Simulation summary

Task: estimate the r²SCAN result for Gd₄N₂S₃ in No. 12.
Answer: electron effective mass mn* (density of states) 1.9 mₑ, conduction band effective density of states Nc at 300 K 6.8e+19 cm⁻³, energy distance to the next-lowest conduction band with the same spin orientation 1.00 eV, valence-band hole effective mass 0.92 mₑ, density-of-states mass md* for holes 1.3 mₑ and NV (300 K) 3.6e+19 cm⁻³

Q: What does r²SCAN+U give for Co₄Cu₃LaO₁₂ in No. 204?
A: The electron effective mass mn* (density of states) is 4.1 mₑ, the conduction band effective density of states Nc at 300 K is 2.1e+20 cm⁻³, the E_CB2 − E_CB1 is 0.00 eV, the valence-band hole effective mass is 7.1 mₑ, the density-of-states mass md* for holes is 17 mₑ and the NV (300 K) is 1.7e+21 cm⁻³.

Q: What does r²SCAN give for Al₂Pd₅U in No. 139?
A: The magnitude of ms(U) with SOC is 2.02 μB and the net μ_spin (SOC) is 2.22 μB per formula unit.

Task: estimate the r²SCAN+rVV10 result for C16H11F3O in P-1.
Answer: average Bader volume per C atom 9.8 Å^3, average Bader volume per H atom 6.4 Å^3, average Bader volume per O atom 17.0 Å^3 and average Bader volume per F atom 15.5 Å^3

Q: What does r²SCAN give for TlInF6 in P-31c?
A: The electric field gradient (EFG) Vzz at thallium nuclei is -5.15 ×10²¹ V/m², the EFG asymmetry parameter η at the Tl site is 0.00, the electric field gradient (EFG) Vzz at indium nuclei is -2.52 ×10²¹ V/m², the EFG asymmetry parameter η at the In site is 0.00, the unsigned quadrupole coupling constant (QCC) of In is 47.1 MHz and the highest nuclear quadrupole resonance frequency of indium is 7.85 MHz.

Q: What does r²SCAN give for Mo₅VTi₂ in No. 139?
A: The plasma frequency is 7.39 eV, the rms band velocity at the Fermi level is 5.46 ×10⁵ m/s, the ρ0 × λ is 5.60 ×10⁻¹⁶ Ω m², the ωp,min is 7.33 eV, the largest principal plasma frequency is 7.51 eV and the resistivity scaling figure of merit ρλ for the best axis is 5.45 ×10⁻¹⁶ Ω m².

Q: What does r²SCAN give for Ti₄AuN₂S in No. 187?
A: The unscreened Drude plasma frequency ħω_p is 3.78 eV, the minimum Drude plasma frequency over polarization directions is 2.59 eV, the ħω of the lowest plasmon is 15.51 eV, the LSPR quality factor −ε′/ε″ (λ = 633 nm) is 0.16, the absorptance averaged over the solar spectrum in the opaque limit is 40 % and the fraction of daylight transmitted by a 10-nm-thick film is 25 %.

Task: estimate the r²SCAN result for Rh₂MgCa₂ in No. 127.
Answer: bulk elastic modulus 65 GPa

Q: What does r²SCAN give for AlNi₆Mn in No. 123?
A: The C_abs/V of a small sphere in water (400–700 nm) is 13 μm²/μm³ and the C_abs/V of a small sphere in water (700–1350 nm) is 4.8 μm²/μm³.

Q: What does r²SCAN shifted to the HSE06 gap give for Y3MnGaS7 in P63?
A: The static index of refraction (electronic only) is 2.50, the electronic part of the relative permittivity (εel) is 6.24, the real part of the complex refractive index at 589 nm is 2.64, the long-wavelength refractive-index anisotropy is 0.054, the birefringence Δn at 589 nm is 0.082 and the Abbe's number is 13.

Q: What does HSE06 give for Fe2(PO4)Cl in C2/c?
A: The theoretical smallest direct gap is 3.64 eV.

Task: estimate the r²SCAN result for GaZn₂Pd₄Ge in No. 123.
Answer: bulk elastic modulus 156 GPa

Q: What does r²SCAN shifted to the HSE06 gap give for WNpRbO₆ in No. 74?
A: The static index of refraction (electronic only) is 2.14, the electronic part of the relative permittivity (εel) is 4.57, the real part of the complex refractive index at 589 nm is 2.36, the long-wavelength refractive-index anisotropy is 0.030, the birefringence Δn at 589 nm is 0.141 and the direct-transition absorption onset at α = 1 × 10⁴ cm⁻¹ is 2.20 eV.

Task: estimate the r²SCAN result for BaPdZnSn2 in P4/nmm.
Answer: electric field gradient (EFG) Vzz at barium nuclei 6.05 ×10²¹ V/m², EFG asymmetry parameter η at the Ba site 0.00, unsigned quadrupole coupling constant (QCC) of Ba 34.5 MHz, highest nuclear quadrupole resonance frequency of barium 17.3 MHz, electric field gradient (EFG) Vzz at palladium nuclei -3.04 ×10²¹ V/m² and EFG asymmetry parameter η at the Pd site 0.00

Task: estimate the r²SCAN+rVV10 result for ZnGeF₄ in No. 2.
Answer: volume 13.1 Å^3/atom

Task: estimate the r²SCAN+rVV10 result for ordered MoSe₁.₅S₀.₅ in No. 187.
Answer: effective hole mass parallel to the ab plane 0.84 mₑ and hole mass parallel to the c-axis 1.4 mₑ

Q: What does HSE06 give for iron(III) fluoride (FeF₃) in No. 12?
A: The largest absolute integrated magnetization in any Fe atomic sphere is 4.12 μB.
As measured, FeF3 (pyrochlore, Fd-3m) has an ordered moment of 3.32 μB (for Fe, neutron diffraction).

Q: What does HSE06 give for C₁₀H₁₀N₄O₆Zn in No. 14?
A: The theoretical smallest direct gap is 4.10 eV and the bandgap calculated with spin–orbit coupling (SOC) is 4.10 eV.

Task: estimate the r²SCAN+U result for cobalt(III) phosphate (CoPO₄) in No. 29.
Answer: conduction-band effective mass along a 7.7 mₑ and electron effective mass along [010] 9.5 mₑ

Task: estimate the r²SCAN+rVV10 result for Ba4SbSe2 in I41/amd.
Answer: net μ_spin (SOC) 0.94 μB per formula unit

Task: estimate the r²SCAN+rVV10 result for Ca₅Sb₃Br in No. 193.
Answer: average Bader volume per Ca atom 15.1 Å^3, average Bader volume per Sb atom 50.3 Å^3 and average Bader volume per Br atom 30.3 Å^3

Q: What does r²SCAN give for YPt2Zn in R-3m?
A: The plasma frequency is 5.31 eV, the rms band velocity at the Fermi level is 7.80 ×10⁵ m/s, the ρ0 × λ is 14.4 ×10⁻¹⁶ Ω m², the ωp,min is 3.92 eV, the largest principal plasma frequency is 5.89 eV and the resistivity scaling figure of merit ρλ for the best axis is 12.0 ×10⁻¹⁶ Ω m².

Q: What does r²SCAN+U give for Cr₃Mg₂O₈ in No. 2?
A: The average net Bader charge per Mg atom is 1.77 e, the average net Bader charge per Cr atom is 2.06 e and the average net Bader charge per O atom is -1.22 e.

Q: What does r²SCAN+U+rVV10 give for CsCo2PdBr8 in R-3?
A: The m(Co) is 2.54 μB and the m(Pd) is -0.47 μB.